Simulation summary

Crystal & Case & Theory & Result \\
\hline
gaseous Zn(CH3O)(CH3) & - & ωB97X-D3(BJ) & electric dipole moment 1.60 D \\
gaseous Mo(C16H20)(Me)2 (C16H20 has SMILES CC(C)(c1ccc[cH-]1)C(C)(C)c1ccc[cH-]1) & from the crystal with space group P21/c, 4 formula units per primitive cell, hypothetical packing copied from the W analogue & rev-vdW-DF2 & electric dipole moment 3.00 D; mean Mo-C bond length 2.296 Å \\